Calculated properties

When Ge2Si3C2 (R3m, no. 160) is calculated with DFT-PBEsol, the mean density of states in a window of roughly ±0.4 eV centred on E_F is 0.178 states/eV per atom, the Hill shear modulus is 38.77 GPa, the Young's modulus (Voigt–Reuss–Hill average) is 104.1 GPa, the C11 is 155.7 GPa, the C12 is 42.15 GPa and the C13 is 99.36 GPa.
We ran DFT-HSE06 on TiIr (Cmmm, no. 65) and found that its mean density of states in a window of roughly ±0.4 eV centred on E_F is 0.340 states/eV per atom.
When Hf6Se5S (P-62m, no. 189) is calculated with DFT-PBEsol, the mean density of states in a window of roughly ±0.4 eV centred on E_F is 0.306 states/eV per atom, the Hill shear modulus is 88.98 GPa, the Young's modulus (Voigt–Reuss–Hill average) is 220.5 GPa, the frequency of the highest optical mode at Γ in the computed cell is 294.0 cm^-1, the formation energy referenced to the P63/mmc phases of HfSe and HfS is 9.17 meV/atom and the Poisson's ratio ν_H in the Hill approximation is 0.239.
We ran optB88-vdW on Pt4S2Se5Te (P3m1, no. 156) ((0001) plane strained biaxially by +1.5%, remaining dimensions unchanged) and found that its mean density of states in a window of roughly ±0.4 eV centred on E_F is 0.277 states/eV per atom.
When MoIrPt8 (P4/m, no. 83) is calculated with DFT-HSE06, the mean density of states in a window of roughly ±0.4 eV centred on E_F is 0.643 states/eV per atom and the formation energy referenced to the I4/m phases of IrPt4 and MoPt4 is -41.09 meV/atom.
We ran WC+SOC on silicon ditelluride (SiTe2) (Fd-3m, no. 227) (remark: doubtful) and found that its mean density of states in a window of roughly ±0.4 eV centred on E_F is 0.593 states/eV per atom.
We ran LDA (VWN) on Y3BiO (Pm-3m) and found that its mean density of states in a window of roughly ±0.4 eV centred on E_F is 1.009 states/eV per atom.
We ran BEEF-vdW on Ti6MoW3Al2 (I4mm) and found that its mean density of states in a window of roughly ±0.4 eV centred on E_F is 1.046 states/eV per atom and its formation energy referenced to the P4/mmm phases of Ti3Mo2Al and Ti3W2Al is 0.187 meV/atom.
When PdBi2 (Pa-3, no. 205) is calculated with DFT-PBEsol, the mean density of states in a window of roughly ±0.4 eV centred on E_F is 0.474 states/eV per atom.
When PtNi5 (P2/m) is calculated with DFT-PBEsol, the mean density of states in a window of roughly ±0.4 eV centred on E_F is 1.516 states/eV per atom, the spin polarization ratio near the Fermi energy is -54.73 %, the frequency of the highest optical mode at Γ in the computed cell is 296.4 cm^-1 and the largest local magnetic moment (spin contribution) is 0.685 Bohr magnetons.
We ran AM05 on W5TaN6 (P3m1, no. 156) and found that its mean density of states in a window of roughly ±0.4 eV centred on E_F is 0.663 states/eV per atom.
When Ca2LaYZn2 (Pm, no. 6) is calculated with r²SCAN+SOC, the mean density of states in a window of roughly ±0.4 eV centred on E_F is 0.925 states/eV per atom and the formation energy referenced to the I4mm phases of CaLaZn and CaYZn is 15.07 meV/atom.
When Nb2Co2NiAl (P2/m) is calculated with LDA (VWN), the mean density of states in a window of roughly ±0.4 eV centred on E_F is 0.884 states/eV per atom.
When Pb3SiGe4 (Pmm2, no. 25) is calculated with DFT-r2SCAN, the mean density of states in a window of roughly ±0.4 eV centred on E_F is 0.183 states/eV per atom, the frequency of the highest optical mode at Γ in the computed cell is 339.2 cm^-1 and the formation energy referenced to the Pmm2 phases of Pb3Ge5 and Pb3Si5 is 3.185 meV/atom.
We ran DFT-r2SCAN on Zr4TiGa (P4/mmm, no. 123) and found that its mean density of states in a window of roughly ±0.4 eV centred on E_F is 1.142 states/eV per atom.
We ran GAM on SrPdAuGe2 (F222, no. 22) and found that its mean density of states in a window of roughly ±0.4 eV centred on E_F is 0.473 states/eV per atom.